Q: What does r²SCAN+rVV10 give for the reaction SiH3CH3(g) → SiH2CH3* + H* (dissociative adsorption) at facing atoms of two dimer rows (bare Si and bare Si) on clean Si(001)-(2×1) (2.36 nm² surface cell) (remark: a state with two lone dangling bonds may have a lower, spin-polarized form)?
A: The interatomic distance of the newly created Si-Si bond in the reaction product is 2.34 Å and the H-Si bond length of the newly formed bond in the product is 1.49 Å.